Calculated properties

Compound; System; Method; Remark; Result
the gas-phase protolysis SiH2(CH3)2 + H2 → SiH3CH3 + CH4; -; PW6B95-D3(BJ)//ωB97X-D3(BJ); -; reaction enthalpy ΔH_r (298 K) -16.7 kJ mol⁻¹
the gas-phase insertion YCl3 + SiCl2 → Y(SiCl3)Cl2; -; CCSD(T)//ωB97X-D3(BJ); "the same calculation in ωB97M-V missed its lab check on transition metals' reaction enthalpies; a species has a lower isomer; the bond is only partly broken in the product"; reaction enthalpy ΔH_r (298 K) -83.0 kJ mol⁻¹
the gas-phase oxidative addition IrH(CO)3 + CH4 → IrH2(CH3)(CO)3; -; CCSD(T)//ωB97X-D3(BJ); the same calculation in ωB97M-V missed its lab check on transition metals' reaction enthalpies; reaction enthalpy ΔH_r (298 K) -3.8 kJ mol⁻¹
metathesis reaction RhF6 + SiH2I2 → RhF5I + SiH2FI in the gas phase; -; PBE0-D3(BJ)//ωB97X-D3(BJ); "not checked against measurements; spin-contaminated; a ground state's spin is unsure"; reaction enthalpy ΔH_r (298 K) -195.9 kJ mol⁻¹
reaction of In(CH3)3 with Si2Cl6 to form In(SiCl3)(CH3)2 and SiCl3CH3 in the gas phase; -; ωB97M-V//ωB97X-D3(BJ); not checked against measurements; "reaction enthalpy ΔH_r (298 K) -83.4 kJ mol⁻¹; ΔG_rxn (100 °C, 1 bar) -84.2 kJ mol⁻¹; ΔG_rxn (200 °C, 1 bar) -84.8 kJ mol⁻¹; ΔG_rxn (300 °C, 1 bar) -85.5 kJ mol⁻¹; ΔG_rxn (400 °C, 1 bar) -86.2 kJ mol⁻¹"
gas-phase protolysis Ni(EtCp)2 + CH3OH → Ni(CH3O)(EtCp) + EtCpH; EtCpH: 1-ethylcyclopentadiene; r2SCAN-D4//ωB97X-D3(BJ); the same calculation in ωB97M-V missed its lab check on transition metals' reaction enthalpies; reaction enthalpy ΔH_r (298 K) 93.3 kJ mol⁻¹
protonolysis reaction SiH3N(CH3)2(g) + HBr(g) → SiH3Br(g) + HN(CH3)2(g); -; PW6B95-D3(BJ)//ωB97X-D3(BJ); -; reaction enthalpy ΔH_r (298 K) -39.4 kJ mol⁻¹
metathesis reaction BBr(CH2CH3)2 + Zn(C2H5)2 → B(CH2CH3)3 + Zn(C2H5)Br in the gas phase; -; r2SCAN-D4//ωB97X-D3(BJ); not checked against measurements; reaction enthalpy ΔH_r (298 K) -94.0 kJ mol⁻¹
gas-phase ligand exchange PtH2(MeCp)(CH3) + SiH4 → PtH3(MeCp) + SiH3CH3; -; CCSD(T)//ωB97X-D3(BJ); not checked against measurements; reaction enthalpy ΔH_r (298 K) -59.7 kJ mol⁻¹
the gas-phase protolysis SiH(N(CH3)2)(OH)2 + H2O → Si(N(CH3)2)(OH)3 + H2; -; ωB97M-V//ωB97X-D3(BJ); -; "reaction enthalpy ΔH_r (298 K) -109.3 kJ mol⁻¹; ΔG_rxn (100 °C, 1 bar) -96.3 kJ mol⁻¹; ΔG_rxn (200 °C, 1 bar) -93.2 kJ mol⁻¹; ΔG_rxn (300 °C, 1 bar) -90.5 kJ mol⁻¹; ΔG_rxn (400 °C, 1 bar) -88.0 kJ mol⁻¹"
gas-phase ligand exchange Ti(CH3)2Cp2 + AlCl3 → Ti(CH3)Cp2Cl + Al(CH3)Cl2; -; PW6B95-D3(BJ)//ωB97X-D3(BJ); not checked against measurements; reaction enthalpy ΔH_r (298 K) -52.4 kJ mol⁻¹
reaction of Ta(CH3)3Cl2 with Si2H6 to form Ta(SiH3)(CH3)2Cl2 and SiH3CH3 in the gas phase; -; ωB97M-V//ωB97X-D3(BJ); not checked against measurements; "reaction enthalpy ΔH_r (298 K) -4.3 kJ mol⁻¹; ΔG_rxn (100 °C, 1 bar) -7.9 kJ mol⁻¹; ΔG_rxn (200 °C, 1 bar) -8.9 kJ mol⁻¹; ΔG_rxn (300 °C, 1 bar) -9.8 kJ mol⁻¹; ΔG_rxn (400 °C, 1 bar) -10.7 kJ mol⁻¹"
protonolysis reaction MoOCl4(g) + HBr(g) → MoOBrCl3(g) + HCl(g); -; CCSD(T)//ωB97X-D3(BJ); the same calculation in ωB97M-V missed its lab check on transition metals' reaction enthalpies; reaction enthalpy ΔH_r (298 K) -6.7 kJ mol⁻¹
oxidative addition reaction Pt(CH3)2 + HBr → PtH(CH3)2Br in the gas phase; -; PBE0-D3(BJ)//ωB97X-D3(BJ); "the same calculation in ωB97M-V missed its lab check on transition metals' reaction enthalpies; the path may end in a higher isomer of the product"; reaction enthalpy ΔH_r (298 K) -117.3 kJ mol⁻¹
the gas-phase abstraction MoCp2Cl2 + CH3 → MoCp2Cl + CH3Cl; -; r2SCAN-D4//ωB97X-D3(BJ); the same calculation in ωB97M-V missed its lab check on transition metals' reaction enthalpies; reaction enthalpy ΔH_r (298 K) -44.5 kJ mol⁻¹
gas-phase ligand exchange SiH3N(CH3)2 + SiH(CH3)3 → SiH4 + Si(CH3)3(N(CH3)2); -; ωB97M-V//ωB97X-D3(BJ); not checked against measurements; "reaction enthalpy ΔH_r (298 K) -13.6 kJ mol⁻¹; ΔG_rxn (100 °C, 1 bar) -5.0 kJ mol⁻¹; ΔG_rxn (200 °C, 1 bar) -2.3 kJ mol⁻¹; ΔG_rxn (300 °C, 1 bar) 0.4 kJ mol⁻¹; ΔG_rxn (400 °C, 1 bar) 3.2 kJ mol⁻¹"
gas-phase reaction CH3C(CH3)NCHCH2 → CH3C(CH3)NH + C2H2; -; PBE0-D3(BJ); not checked against measurements; "heat of reaction, ΔH, at 298 K 171.3 kJ mol⁻¹; ΔS at 298 K and 1 bar 148 J/(mol K)"
abstraction reaction IrH(CO)4 + NH2 → Ir(CO)4 + NH3 in the gas phase; -; ωB97M-V//ωB97X-D3(BJ); "this method missed its lab check on transition metals' reaction enthalpies; strong spin-orbit coupling is left out"; "reaction enthalpy ΔH_r (298 K) -134.4 kJ mol⁻¹; ΔG_rxn (100 °C, 1 bar) -133.3 kJ mol⁻¹; ΔG_rxn (200 °C, 1 bar) -132.8 kJ mol⁻¹; ΔG_rxn (300 °C, 1 bar) -132.1 kJ mol⁻¹; ΔG_rxn (400 °C, 1 bar) -131.4 kJ mol⁻¹"
the gas-phase addition MoO2Cl2 + HBr → MoO(OH)BrCl2; -; ωB97M-V//ωB97X-D3(BJ); not checked against measurements; "reaction enthalpy ΔH_r (298 K) 6.3 kJ mol⁻¹; ΔG_rxn (100 °C, 1 bar) 56.4 kJ mol⁻¹; ΔG_rxn (200 °C, 1 bar) 70.1 kJ mol⁻¹; ΔG_rxn (300 °C, 1 bar) 83.7 kJ mol⁻¹; ΔG_rxn (400 °C, 1 bar) 97.2 kJ mol⁻¹"
gas-phase reaction WF6 + Si(NH2)(OSiH3)3 → W(NH2)F5 + SiF(OSiH3)3; "second reactant: a molecular model of an amino group on oxide; surface modeled: silicon oxynitride"; ωB97M-V//ωB97X-D3(BJ); not checked against measurements; "reaction enthalpy ΔH_r (298 K) -34.8 kJ mol⁻¹; ΔG_rxn (100 °C, 1 bar) -36.1 kJ mol⁻¹; ΔG_rxn (200 °C, 1 bar) -36.3 kJ mol⁻¹; ΔG_rxn (300 °C, 1 bar) -36.3 kJ mol⁻¹; ΔG_rxn (400 °C, 1 bar) -36.4 kJ mol⁻¹"
gas-phase protolysis Rh(EtCp)(cod) + HCOOH → Rh(HCOO)(cod) + EtCpH; EtCpH: 1-ethylcyclopentadiene, cod: 1,5-cyclooctadiene; PW6B95-D3(BJ)//ωB97X-D3(BJ); the same calculation in ωB97M-V missed its lab check on transition metals' reaction enthalpies; reaction enthalpy ΔH_r (298 K) 72.7 kJ mol⁻¹
protonolysis reaction Al(C2H5)3(g) + CH3CH2OH(g) → Al(CH3CH2O)(C2H5)2(g) + C2H6(g); -; PBE0-D3(BJ)//ωB97X-D3(BJ); -; reaction enthalpy ΔH_r (298 K) -148.0 kJ mol⁻¹
gas-phase abstraction Rh(MeCp)(chd) + H → Rh(cyclo[CH2CHCHCHCHCH])(MeCp) + H2; chd: 1,3-cyclohexadiene; PW6B95-D3(BJ)//ωB97X-D3(BJ); the same calculation in ωB97M-V missed its lab check on transition metals' reaction enthalpies; reaction enthalpy ΔH_r (298 K) -97.6 kJ mol⁻¹
gas-phase ligand exchange MoCp2Cl2 + AlH3 → MoHCpCl2 + AlH2Cp; -; ωB97M-V//ωB97X-D3(BJ); not checked against measurements; "reaction enthalpy ΔH_r (298 K) 40.4 kJ mol⁻¹; ΔG_rxn (100 °C, 1 bar) 16.9 kJ mol⁻¹; ΔG_rxn (200 °C, 1 bar) 11.0 kJ mol⁻¹; ΔG_rxn (300 °C, 1 bar) 5.3 kJ mol⁻¹; ΔG_rxn (400 °C, 1 bar) -0.4 kJ mol⁻¹"
protonolysis reaction VOCl3(g) + HCOOH(g) → VO(HCOO)Cl2(g) + HCl(g); -; PBE0-D3(BJ)//ωB97X-D3(BJ); the same calculation in ωB97M-V missed its lab check on transition metals' reaction enthalpies; reaction enthalpy ΔH_r (298 K) 27.7 kJ mol⁻¹
metathesis reaction NiHCl + BH3 → NiH2 + BH2Cl in the gas phase; -; CCSD(T)//ωB97X-D3(BJ); "not checked against measurements; a large T1 diagnostic; a ground state's spin is unsure"; reaction enthalpy ΔH_r (298 K) 57.5 kJ mol⁻¹
gas-phase protolysis Ta((CH3)3CN)(N(CH3)2)3 + CH3CH(CH3)OH → Ta(CH3CH(CH3)O)((CH3)3CN)(N(CH3)2)2 + HN(CH3)2; -; PBE0-D3(BJ)//ωB97X-D3(BJ); the same calculation in ωB97M-V missed its lab check on transition metals' reaction enthalpies; reaction enthalpy ΔH_r (298 K) -62.4 kJ mol⁻¹
gas-phase addition Mo((CH3)3CN)2Cl2 + HI → Mo((CH3)3CNH)((CH3)3CN)Cl2I; -; PBE0-D3(BJ)//ωB97X-D3(BJ); not checked against measurements; reaction enthalpy ΔH_r (298 K) -85.0 kJ mol⁻¹
metathesis reaction BBr3 + SiH2I2 → BBr2I + SiH2BrI in the gas phase; -; ωB97M-V//ωB97X-D3(BJ); not checked against measurements; "reaction enthalpy ΔH_r (298 K) 6.2 kJ mol⁻¹; ΔG_rxn (100 °C, 1 bar) 0.4 kJ mol⁻¹; ΔG_rxn (200 °C, 1 bar) -1.2 kJ mol⁻¹; ΔG_rxn (300 °C, 1 bar) -2.7 kJ mol⁻¹; ΔG_rxn (400 °C, 1 bar) -4.3 kJ mol⁻¹"
protonolysis reaction SiH2I2(g) + HN(CH3)2(g) → SiHI2N(CH3)2(g) + H2(g); -; r2SCAN-D4//ωB97X-D3(BJ); -; reaction enthalpy ΔH_r (298 K) -65.8 kJ mol⁻¹
the gas-phase protolysis Rh(EtCp)(chd) + HBr → Rh(chd)Br + EtCpH; EtCpH: 1-ethylcyclopentadiene, chd: 1,3-cyclohexadiene; PBE0-D3(BJ)//ωB97X-D3(BJ); the same calculation in ωB97M-V missed its lab check on transition metals' reaction enthalpies; reaction enthalpy ΔH_r (298 K) 66.5 kJ mol⁻¹
bimolecular gas-phase addition step HBr + OsO4 → OsO3(OH)Br; -; ωB97M-V//ωB97X-D3(BJ); not checked against measurements; "reaction enthalpy ΔH_r (298 K) 51.8 kJ mol⁻¹; ΔG_rxn (100 °C, 1 bar) 98.9 kJ mol⁻¹; ΔG_rxn (200 °C, 1 bar) 111.7 kJ mol⁻¹; ΔG_rxn (300 °C, 1 bar) 124.5 kJ mol⁻¹; ΔG_rxn (400 °C, 1 bar) 137.2 kJ mol⁻¹"